1. orthorhombic TaW2 (Fmmm), (001) surface, 6.8 Å film: DFT-r2SCAN (remark: doubtful: it includes the strain energy of another functional's geometry) surface formation energy 3.65 J m-2
2. W2MoSi6 (C222), (001) surface, 19.8 Å film: DFT-PBE (remark: doubtful: it includes the strain energy of another functional's geometry) surface formation energy 1.97 J m-2
3. tetragonal ordered Hf0.5Ti0.5O2 (P-42_1m), (100) surface, 4.7 Å film: DFT (LDA) surface formation energy 1.27 J m-2
4. γ-TiCu (P4/nmm), (001) surface, 17.5 Å film: EAM (force field) surface formation energy 1.81 J m-2
5. BaPtSi3 (I4mm), (100) surface, 6.6 Å film: DFT-r2SCAN (remark: doubtful: it includes the strain energy of another functional's geometry) surface formation energy 0.87 J m-2
6. tetragonal YCuAs2 (P4/nmm), (100) surface, 7.7 Å film: PET-OMat-S (machine-learned potential) surface formation energy 1.00 J m-2
7. Al2Cu (Pmmm), (110) surface, 8.7 Å film: AM05 (remark: doubtful: it includes the strain energy of another functional's geometry) surface formation energy 1.15 J m-2
8. wurtzite GaN (P6_3mc), (10-10) surface, 11.0 Å film: DFT-PBEsol surface formation energy 1.77 J m-2
9. Pb6S5Se (P-3m1), (10-10) surface, 3.7 Å film: PET-OMAD-S (machine-learned potential) surface formation energy 0.47 J m-2
10. rock-salt YN, (001) surface, 9.8 Å film: DFT-PBEsol (remark: doubtful: it includes the strain energy of another functional's geometry) surface formation energy 1.15 J m-2
11. Ru2PAs (Pmn21), (100) surface, 9.6 Å film: DFT-PBEsol surface formation energy 1.61 J m-2
12. wurtzite InN (P63mc), (11-20) surface, 5.2 Å film: DFT (LDA) surface formation energy 1.68 J m-2
13. BaSrF2I2 (P21/m), (010) surface, 6.8 Å film: DFT-PBEsol surface formation energy 0.33 J m-2
14. orthorhombic TaTiSi2 (Cmmm), (100) surface, 5.4 Å film: revPBE (remark: doubtful: it includes the strain energy of another functional's geometry) surface formation energy 1.84 J m-2
15. CuAuSn (I4/mmm), (001) surface, 12.8 Å film: SevenNet-l3i5 (machine-learned potential) surface formation energy 0.47 J m-2
16. tetragonal NbN (I4_1md), (110) surface, 7.1 Å film: PET-OMat-S (machine-learned potential) surface formation energy 2.55 J m-2
17. orthorhombic TiSi (Cmmm), (010) surface, 10.3 Å film: revPBE surface formation energy 1.11 J m-2
18. TiGeSi (C2/c), (010) surface, 8.3 Å film: SevenNet-0 (machine-learned potential) surface formation energy 1.07 J m-2
19. Cu3Ti-type Cu3Sn, (100) surface, 4.3 Å film: DFT-PBE (remark: doubtful: it includes the strain energy of another functional's geometry) surface formation energy 0.95 J m-2
20. 4H-Ag (P6_3/mmc), (0001) surface, 7.2 Å film: DFT-PBE surface formation energy 0.72 J m-2; vs experiment: Ag (Fm-3m): mean surface energy 1.14 J/m² (crystal-vapor)
21. fluorite-type PtAl2 (Fm-3m), (110) surface, 8.4 Å film: PET-MAD-S 1.6 (machine-learned potential) surface formation energy 1.44 J m-2
22. rhombohedral BeZn3S3Se (R3m), (11-20) surface, 3.8 Å film: DFT (LDA) (remark: doubtful: it includes the strain energy of another functional's geometry) surface formation energy 0.57 J m-2
23. tetragonal LaRh2InSb (I4mm), (100) surface, 6.6 Å film: DFT-PBEsol surface formation energy 1.24 J m-2
24. ZrPtSi (Pnma), (010) surface, 7.8 Å film: DFT-r2SCAN (remark: doubtful: it includes the strain energy of another functional's geometry) surface formation energy 2.41 J m-2